Computed values

formula  space group  case  theory  remark  result
Cs$_2$H$_2$SSe  P$\bar{1}$  at a pressure of 1.5 GPa  MGGAC  -  harmonic average of the effective mass of holes over crystal directions 0.987 m_0
Ba-In-Sn compound BaInSn$_4$  Immm  -  MACE-MPA-0 (machine-learned potential)  -  G$_{VRH}$ 14.55 GPa; modulus of elasticity (Hill average) 38.08 GPa; VRH Poisson's ratio 0.309; speed of sound (longitudinal, polycrystalline) 2.859 km/s; shear sound speed (polycrystalline) 1.503 km/s; θ$_D$^el 158.9 K
barium hafnium sulfide  R$\bar{3}$  -  HSE06  -  absorption edge at α = 10 μm⁻¹ 3.724 eV; reflectance at 589 nm 17.87 %; refractive index n (λ = 589 nm) 2.465; imaginary refractive index (589 nm) 0.000; refractive index n (λ = 193 nm) 2.546; imaginary refractive index (193 nm) 1.131
Mn-Pd compound MnPd$_{11}$  Immm  -  GGA-PBEsol  not the ground state  bulk modulus 196 GPa